First-principles data

crystal & symmetry & system & theory & remark & result \\
\hline
PtCo3SiS2 & #166 & at 10 GPa & DFT-PBEsol & - & unit cell dimension a 4.803 Å; c-axis length 12.95 Å; mass per unit volume 8.939 g/cc; mean nearest-neighbour (NN) spacing 2.239 Å; shortest Co–neighbor distance in the first coordination shell 2.141 Å; longest Co bond length in the first coordination shell 2.141 Å \\
Pb2SiGe3 & #8 & - & SCAN & doubtful: it includes the strain energy of another functional's geometry & formation energy 0.2 eV atom⁻¹ \\
TiV3O6 & R3 & - & DFT (r2SCAN) & - & total density of states (TDOS) at EF 0.673 states/eV per atom; electron spin polarization in an energy window around EF 3.70 %; largest single-site spin moment (m_max) 1.885 μ_B \\
LiAgCO3 & #4 & P21 order with 67% unlike pairs & HSE06@PBE & - & theoretical E_gap 3.4 eV \\
Ba2TiZrO6 & #225 & - & DFT-PBEsol & - & B0 171 GPa \\
AuInSn & #8 & - & DFT-PBEsol & - & DOS within ~0.2 eV of EF 0.323 states/eV per atom \\
NbMoSe4 & #11 & - & rev-vdW-DF2 & doubtful: it includes the strain energy of another functional's geometry & formation energy -0.7 eV atom⁻¹ \\
Ge2PbC3 & P3m1 & -2.25% uniaxial strain along [0001], other dimensions held & DFT (LDA) & - & strain-induced change in total energy 7.754 meV per atom; longitudinal stress in uniaxial tension (+) or compression (−) -8.525 GPa \\
TiVO4 & Cmmm & - & DFT (r2SCAN) & - & DOS within ~0.2 eV of EF 0.447 states/eV per atom; electron spin polarization in an energy window around EF 100 %; largest single-site spin moment (m_max) 1.014 μ_B \\
Li2NiCl4 & Cmmm & - & PET-OMat-S (machine-learned potential) & - & cell volume per atom 19 A^3/atom \\
FePtNi2 & #47 & +0.8% biaxial strain in the (001) plane & DFT (r2SCAN) & - & DOS within ~0.2 eV of EF 0.798 states/eV per atom; mean magnitude of the group velocity on the Fermi surface 3.328 10⁵ m/s; electron spin polarization in an energy window around EF -60.87 %; largest single-site spin moment (m_max) 3.153 μ_B \\
Be2RuPt & #123 & at 2 GPa & DFT-PBEsol & - & cell volume per atom 11 A^3/atom \\
WMoSe4 & #12 & -4.5% uniaxial strain along [010] & PBE+D3(BJ) & - & longest Se bond length in the first coordination shell 2.544 Å; strain averaged over the two transverse directions 0.749 % \\
SiO2 & #74 & +0.8% biaxial strain in the (100) plane & revPBE+D3(BJ) & doubtful & reciprocal of the direction-averaged inverse hole effective mass 1.930 m₀ \\
SnWS3Se & #156 & +1% biaxial strain in the (0001) plane & HSE03 & - & theoretical E_gap 0.2 eV \\
WMoS3O & #74 & - & CHGNet 0.3.0 (machine-learned potential) & doubtful: the cells may differ in a second way, such as a distortion that only some of them made, so their differences needn't come from the stated change & energy relative to the ordered Amm2 structure -12.01 meV per atom \\